DFT results

crystal, symmetry, system, method, remark, result, lab value
In2SeS, -, sheet, DFT-PBE, doubtful, hole eff. mass (directional harmonic avg.) 3.524 m_e, -
GaAlAsSb, #160, +1% uniaxial strain along [0001], HSE06@PBE, -, calculated bandgap 1.00 eV, -
RuIrCo2, #12, +0.8% uniaxial strain along [010], DFT (LDA), -, electronic density of states near the Fermi level (within about 0.2 eV) 1.468 states/eV per atom; Fermi velocity averaged over the Fermi surface 3.287 10⁵ m/s; degree of spin polarisation around E_F -7.72 %; maximum local spin moment 1.256 Bohr magnetons, -
Zr2TaNbN4, #187, -, PET-OMat-S (machine-learned potential), -, heat of formation -1.43 eV atom⁻¹, -
chalcopyrite zinc tin arsenide, -, -, DFT-r2SCAN, -, calculated bandgap 0.36 eV, band gap = 0.73 eV
Ag2TaNbO6, #5, -, DFT-PBE, -, cell volume per atom 16.7 Å3/atom, -
InGaPSb, #25, -, PBEsol+D3(BJ), -, cell volume per atom 26.0 Å3/atom, -
GaAl3N4, #6, +2.25% biaxial strain in the (001) plane, DFT-PBEsol, -, a-axis length 5.157 Å; b lattice parameter 3.200 Å; lattice constant c 5.343 Å; crystallographic density D_x 3.892 g/cm^3; mean distance to the closest neighbouring atom 1.909 Å; shortest Ga–X distance (X in the first shell) 1.954 Å, -